First-principles data

Calculations on an O atom (bonded to 3 In and 1 Zn; 3.64 Å from the defect) at an O vacancy (charge 0; the missing O was bonded to 2 In and 1 Ga; nearest metals Ga at 1.8 Å, In at 1.8 Å, In at 2.7 Å, Ga at 2.9 Å and Zn at 3.3 Å) in amorphous InGaZnO₄ with a low mass density of 5.53 g cm⁻³ with HSE06 on r2SCAN geometries (remark: such values missed their lab check; a learned potential made the glass) yield a quadrupole coupling C_Q of ¹⁷O of 2.47 MHz.